We ran r2SCAN+rVV10 on C9H5N in P-1 (+1.5% biaxial strain in the (010) plane) (remark: doubtful: the cell may not be fully relaxed) and found that its CBM effective mass is 2.25 m_e.